When one N2 molecule in porous methylated silica glass (SiCOH) containing two CH3 groups per three Si (modeled by Si27C18O45H54) (at one cell's bottleneck, centred 2.98 Å from the nearest atom of the undisturbed glass, closest contact N to H 2.96 Å) is calculated with r2SCAN+rVV10 (remark: not checked against measurements; the glass is a bond-switching model; what the saddle joins is unconfirmed; a lower path may be missing; the top is approximate, as no saddle converged), the bottleneck energy of the easiest permeation path through the glass, relative to the permeant in vacuum is -0.11 eV, the overall diffusion barrier along the optimal minimum-energy path (MEP) through the glass, referenced to the lowest-energy site is 0.08 eV and the ZPVE contribution to the permeation energy barrier is 0.01 eV.

We ran r2SCAN on r2SCAN+rVV10 geometries on one H2O molecule in densified SiO2 glass (at one cell's bottleneck, in a ring of 10 Si and 10 O atoms, centred 2.01 Å from the nearest atom of the undisturbed glass, closest contact H to O 1.87 Å) (remark: not checked against measurements; the glass is a bond-switching model; a lower path may be missing) and found that its bottleneck energy of the easiest permeation path through the glass, relative to the permeant in vacuum is 0.76 eV and its overall diffusion barrier along the optimal minimum-energy path (MEP) through the glass, referenced to the lowest-energy site is 1.14 eV.